{"compound": "rock-salt YSe", "space_group": "Fm-3m", "method": "PBEsol", "unit-cell parameter a [angstrom]": 5.691, "density ρ [g/cm3]": 6.050, "mean nearest-neighbour distance [angstrom]": 2.845, "experiment": "a = 5.71 Å (rock-salt)"}